Simulation summary

Q: What does DFT-r2SCAN give for Pb$_{S}^{×}$ (site 1 of 3) in Pb$_{4}$CdS$_{5}$ (space group Immm) (periodic cell with 30 atoms)?
A: The mean radial displacement of the defect's first coordination shell (positive outward) is 0.106 Å and the max. displacement of host atoms is 0.141 Å.

Q: What does DFT-r2SCAN give for the (110) surface of MgY3Pd2CuAl2 (space group Amm2) (5.7 Å film)?
A: The average DOS within approximately ±0.2 eV of the Fermi level is 0.633 states/eV per atom.

Task: estimate the DFT-PBEsol result for LaNi2In (space group Pmma).
Answer: average DOS within approximately ±0.4 eV of the Fermi level 0.659 states/eV per atom

Q: What does AM05 give for monoclinic Hf2Zr3TiFeSe2 (space group Cm)?
A: The theoretical E$_{g}$ is 0.00 eV.

Task: estimate the MACE-MPA-0 (machine-learned potential) result for ordered Mg$_{0.75}$Zn$_{0.25}$Ga (space group Immm) (remark: without LO-TO splitting).
Answer: highest Γ-point phonon frequency 218 cm-1

Q: What does rVV10 give for a sheet of Ta2Cr2O11 (space group R-3m) (2 layers) (remark: doubtful)?
A: The hole effective mass (harmonic mean over directions) is 1.546 m_0.

Task: estimate the DFT-HSE06 result for V$_{Si}^{×}$ in LaAl$_{2}$Si$_{2}$ (space group P$\bar{3}$m1) (45-atom cell, chemical potentials of the pure elements) (remark: doubtful: it includes the strain energy of another functional's geometry).
Answer: defect formation enthalpy ΔH$_{f}$ 2.23 eV

Q: What does DFT-r2SCAN give for the (110) face of NiSnSb (space group Pmn2$_{1}$) (8.7 Å thick film)?
A: The mean nearest-neighbor separation is 2.494 Å, the slab thickness between the outermost nuclei is 7.086 Å and the closest atom–atom distance is 2.435 Å.

Q: What does DFT (LDA) give for a 2D form of Bi$_{2}$Sb$_{2}$S$_{3}$Te$_{3}$ (space group P2/m) (number of layers: 1)?
A: The ionization potential is 5.15 eV.

Task: estimate the DFT-HSE06 result for the (11$\bar{2}$0) face of BaRhAg$_{2}$In$_{4}$ (space group R$\bar{3}$m) (4.6 Å thick film).
Answer: average DOS within approximately ±0.2 eV of the Fermi level 0.443 states/eV per atom

Q: What does DFT-r2SCAN give for Pd$_{5}$Zn$_{2}$Si (space group Pbam)?
A: The average DOS within approximately ±0.4 eV of the Fermi level is 0.271 states/eV per atom.

Task: estimate the SevenNet-0 (machine-learned potential) result for the (110) face of MnPd$_{8}$ (space group I4/mmm) (11.6 Å thick film).
Answer: surface energy σ 1.13 J/m^2

Q: What does DFT-PBEsol give for a (001) film of ScSe2 (about 10 Å thick)?
A: The theoretical E$_{g}$^dir is 1.028 eV.

Q: What does DFT-r2SCAN give for Te$_{Ge}^{×}$ (site 1 of 4) in copper germanium telluride (space group P1) (periodic cell with 24 atoms)?
A: The mean radial displacement of the defect's first coordination shell (positive outward) is 0.295 Å and the max. displacement of host atoms is 0.489 Å.

Q: What does DFT-r2SCAN give for the (110) face of Ti$_{3}$IrO (space group Cmcm) (8.6 Å thick film) (remark: doubtful: the cells may differ in a second way, such as a distortion that only some of them made, so their differences needn't come from the stated change)?
A: The surface energy σ is 2.19 J/m^2.

Q: What does DFT-PBEsol give for ordered Ta$_{0.25}$Nb$_{0.75}$Zn$_{3}$ (space group P$\bar{6}$m2) (remark: doubtful: the cell and its end members may not have kept one structure)?
A: The ΔE$_{mix}$ vs. P$\bar{6}$m2 TaZn$_{3}$ and P$\bar{6}$m2 NbZn$_{3}$ is 0.765 meV/atom.

Task: estimate the DFT-r2SCAN result for H$_{O}$ (4-fold site) in M-yttrium niobate (1 out of 16).
Answer: unit-cell parameter a 7.055 Å, cell length b 10.97 Å, c-axis lattice parameter 5.084 Å, average nearest-neighbor distance at the doped site 1.897 Å and per-atom volume change ΔV/V$_{0}$ -0.096 %

Q: What does DFT-PBEsol give for a 2D form of In$_{8}$Te$_{5}$SeS$_{2}$?
A: The formation energy per atom is -0.34 eV atom⁻¹.

Task: estimate the SevenNet-0 (machine-learned potential) result for Zn$_{2}$SnPbAs$_{2}$Sb$_{2}$ (space group C2) (remark: doubtful: it relaxed to a cell whose proportions differ from the given one's by over 8%).
Answer: Debye temperature from elastic wave velocities 144.0 K

Task: estimate the DFT-r2SCAN result for the (001) surface of KHSeO3 (space group P-1) (11.7 Å film).
Answer: surface energy σ 0.13 J/m^2

Task: estimate the PET-OMat-S (machine-learned potential) result for Ti$_{3}$Co$_{2}$ (space group P4/mmm).
Answer: formation energy per atom -0.32 eV atom⁻¹

Q: What does DFT-HSE06 give for the (100) face of LiCl$_{2}$ (space group P$\bar{1}$) (17.5 Å thick film)?
A: The theoretical E$_{g}$ is 4.24 eV.

Q: What does DFT-PBEsol give for Ba$_{Zn}^{×}$ in BaZnCr$_{2}$O$_{8}$ (space group R$\bar{3}$) (48-atom cell, chemical potentials of the pure elements)?
A: The defect formation enthalpy ΔH$_{f}$ is -2.80 eV.

Task: estimate the r2SCAN+D4 result for the (11$\bar{2}$0) face of CsBiSTe (space group R3m) (10.9 Å thick film).
Answer: surface energy σ 0.35 J/m^2

Task: estimate the DFT-PBEsol result for a (100)-oriented slab of SrB$_{2}$C$_{2}$ (thickness ≈ 8 Å, indexed as {110} in the underlying tetragonal cell, P substituted for the outermost B).
Answer: average DOS within approximately ±0.2 eV of the Fermi level 0.195 states/eV per atom

Task: estimate the DFT-r2SCAN result for RbMgRhCl$_{6}$ (space group P312).
Answer: formation energy per atom -1.62 eV atom⁻¹

Q: What does DFT-HSE06 give for TaTi$_{3}$Mo$_{2}$Pt$_{2}$ (space group I4mm)?
A: The formation energy per atom is -0.65 eV atom⁻¹.

Q: What does DFT-r2SCAN give for the (010) face of CaP$_{4}$ (space group P2$_{1}$/c) (5.2 Å thick film)?
A: The surface energy σ is 0.73 J/m^2.

Q: What does BEEF-vdW give for Zn$_{4}$CdS$_{4}$Se (space group I$\bar{4}$) (remark: doubtful: it includes the strain energy of another functional's geometry)?
A: The ΔE$_{mix}$ vs. I$\bar{4}$ Cd$_{5}$S$_{4}$Se and I$\bar{4}$ Zn$_{5}$S$_{4}$Se is 4.969 meV/atom.

Task: estimate the DFT-PBEsol result for the (100) surface of GaAl4As4Sb (space group I-4m2) (8.2 Å film).
Answer: CBM depth below vacuum 4.28 eV

Q: What does BEEF-vdW give for the (001) face of Sr$_{2}$Ag (space group C2/m) (22.5 Å thick film)?
A: The average DOS within approximately ±0.2 eV of the Fermi level is 0.801 states/eV per atom.

Q: What does DFT-r2SCAN give for Te$_{Se}$ in Tl$_{3}$VSe$_{4}$ (space group I$\bar{4}$3m) (1 out of 16)?
A: The substitution energy E$_{sub}$ is 0.58 eV.